r2SCAN+SOC gives Cu2 Ge1 S3 in Imm2, orthorhombic an average DOS within approximately ±0.2 eV of the Fermi level of 0.062 states/eV per atom.

DFT-PBEsol predicts that a (110)-oriented surface of Ge1 Rh2 Zn1 in P4/mmm, tetragonal (slab thickness = 4.2 Å) has an E_surf of 1.61 J m-2.

rev-vdW-DF2 predicts that Hf1 S1 Se2 Te1 Ti1 in Pm, monoclinic has an average DOS within approximately ±0.4 eV of the Fermi level of 0.311 states/eV per atom and a mixing enthalpy with respect to Pm Hf2SSe2Te and Pm Ti2SSe2Te of 3.761 meV atom⁻¹.

SevenNet-l3i5 (machine-learned potential) predicts that Cr3 V5 in P4/mmm, tetragonal has a single-crystal elastic constant C44 of 41.04 GPa, an isotropic Poisson ratio (VRH) of 0.395, an isotropic aggregate VP of 6.673 km s⁻¹, a speed of sound (shear waves, polycrystal) of 2.783 km s⁻¹ and a Debye temperature ΘD from the average sound velocity of 403.2 K.

DFT (r2SCAN) gives a (0001)-oriented surface of Ca3 Sn1 in P6_3/mmc, hexagonal (slab thickness = 5.6 Å) an average DOS within approximately ±0.2 eV of the Fermi level of 1.201 states/eV per atom.

HSEsol gives a (0001) film of Gd2O3 (about 12 Å thick, with Se for the outermost O) a calculated energy gap of 1.70 eV.

DFT (r2SCAN) predicts that a (010)-oriented surface of Bi1 Cs1 Rb1 Tl1 in Imm2, orthorhombic (slab thickness = 9.4 Å) has an EA of 2.07 eV.

DFT (r2SCAN) predicts that a (010)-oriented surface of Mo3 Nb1 W2 in Cmmm, orthorhombic (slab thickness = 14.2 Å) has a vacuum work function of 3.83 eV.

DFT-PBEsol predicts that a (110)-oriented surface of Ca1 O6 Ra2 Se1 in Fm-3m, cubic (slab thickness = 8.8 Å) has an E_surf of 1.15 J m-2.

DFT-PBEsol predicts that a neutral Al-on-Ta antisite in TaAl2C2 in P63/mmc (40-atom cell) (remark: doubtful: the average over energy may be far from the value at the Fermi level itself, and can even change the other way) has an average DOS within approximately ±0.4 eV of the Fermi level of 0.199 states/eV per atom.

DFT (LDA) gives a thin film exposing the (010) face of Al1 O3 Sc1 (roughly 8 angstroms thick, using the ordered phase's crystallographic axes) an E_vac − E_VBM of 5.66 eV.

hybrid DFT (HSE06) gives Si substituting for Al (next to 4 Sb) in Al2 Ga4 P3 Sb3 in Cm, monoclinic (with 16.7% silicon) a calculated largest spacing between adjacent energy levels near the Fermi level of 1.117 eV and a calculated ε(lowest unoccupied) − ε(highest occupied) of 0.000 eV.